Simulation summary

We ran HISS on InSbCl6 (P312) and found that its theoretical widest gap near the Fermi level is 4.150 eV and its theoretical gap between filled and empty levels is 4.150 eV.
We ran hybrid DFT (HSE06) on a (100)-oriented slab of BaMgGa3 (approximately 14 Å thick, with In on the outermost Ga sites) and found that its work function is 3.69 eV.
We ran DFT (PBEsol) on NbMoHfTiO8 (P2) and found that its volume is 12.7 Å³ per atom.
We ran EV93 on a (001)-oriented Cu8Sn surface (I4/mmm) (7.4 Å slab) (remark: doubtful: the k-mesh, or the interpolation on it, may be too coarse) and found that its density of states within about 0.2 eV of the Fermi level is 0.232 states/eV per atom.